amorphous SiO2 film on amorphous InGaZnO4, Zn atom (bonded to 1 N at 1.91 Å and 3 O at 1.92 to 2.08 Å; bonded to the added N; 0.5 Å into the amorphous InGaZnO4 from the interface) at an O vacancy with added N (charge +1; 0.3 Å into the amorphous InGaZnO4 from the interface) in a stack by HSE06 ΔSCF (remark: atoms' shifts narrowly missed their lab check; one small model of the interface; includes a wider rearrangement of the stack) -> EB − ⟨EB⟩ for Zn 2p (average taken inside the amorphous InGaZnO4 without the defect) 0.30 eV